Simulation summary

Compound  Symmetry  Theory  Result
Rh2GaB2  I4/mmm, tetragonal  r2SCAN meta-GGA  elastic tensor component C11 286 GPa; elastic tensor component C12 196 GPa; elastic tensor component C13 178 GPa; elastic tensor component C33 368 GPa; elastic tensor component C44 109 GPa; elastic tensor component C66 83.9 GPa
RbNa2Mn3(P2O7)2Cl  C2/c  r2SCAN+U  DOS effective mass m_d* of the conduction band 0.49 m₀; N_c at 300 K 8.5e+18 per cm³; separation between the lowest conduction band and the next one of the same spin 0.53 eV; hole DOS effective mass 15 m₀; effective density of states for holes at T = 300 K 1.5e+21 per cm³; E(VB) − E(VB−1) in the spin channel of the valence-band maximum 0.00 eV
Rb2Cu2CdCl6  C2/m, monoclinic  r2SCAN+SOC  spin-orbit-induced spin splitting in the valence band 0.00 meV; valence-band spin-splitting coefficient α 0.00 eV Å; energy separation of the spin-split conduction bands 0.00 meV; conduction-band spin-splitting constant α 0.00 eV Å
Ba2Cu3Si5  Ibam, orthorhombic  r2SCAN meta-GGA  E_form -0.26 eV atom⁻¹
CaRh6SbAs3  P-6m2  r2SCAN meta-GGA  interband part of Im ε(ω) at a photon energy of 0.5 eV 49; interband part of Im ε(ω) at a photon energy of 0.75 eV 39; interband part of Im ε(ω) at a photon energy of 1 eV 27; interband part of Im ε(ω) at a photon energy of 1.25 eV 24; interband part of Im ε(ω) at a photon energy of 1.5 eV 22; interband part of Im ε(ω) at a photon energy of 2 eV 20
Mg14FeCrO16  Pmmm, orthorhombic  r2SCAN+U  minimum Mg–O interatomic distance 2.01 angstrom; minimum Cr–O interatomic distance 2.05 angstrom; minimum Fe–O interatomic distance 2.10 angstrom
Mn2PtAuSb2  R3m  r2SCAN meta-GGA  logarithmic volume derivative of the magnetic moment 0.22; K 102 GPa
GdYb(PO4)2  I-4m2, tetragonal  r2SCAN meta-GGA  magnitude of the Gd spin magnetic moment with spin-orbit coupling 6.85 μ_B; magnitude of the Yb spin magnetic moment with spin-orbit coupling 0.88 μ_B
V5W4Zn  P4/mmm, tetragonal  r2SCAN meta-GGA  interband part of Im ε(ω) at a photon energy of 0.5 eV 104; interband part of Im ε(ω) at a photon energy of 0.75 eV 73; interband part of Im ε(ω) at a photon energy of 1 eV 52; interband part of Im ε(ω) at a photon energy of 1.25 eV 40; interband part of Im ε(ω) at a photon energy of 1.5 eV 32; interband part of Im ε(ω) at a photon energy of 2 eV 23
ScRuPdIn  F-43m  r2SCAN meta-GGA  unscreened intraband plasma energy 3.18 eV; lowest plasmon energy 12.90 eV; solar absorptance at zero transmittance 45 %; luminous transmittance T_lum for a 10 nm thin film 28 %; average interband dielectric loss factor ε″ over the 800–2500 nm band 43
NaGaCl3  P21/c  r2SCAN+rVV10 shifted to the HSE06 gap  refractive index along the b axis at 589 nm 1.73; refractive index approximately perpendicular to (001) at a wavelength of 589 nm 1.74; 589 nm refractive index along an indicatrix axis inclined at 5° to a 1.76
Sr3Cu3(PO4)4  C2/c, monoclinic  r2SCAN meta-GGA  minimum P–O interatomic distance 1.51 angstrom; minimum Cu–O interatomic distance 1.91 angstrom; minimum Sr–O interatomic distance 2.46 angstrom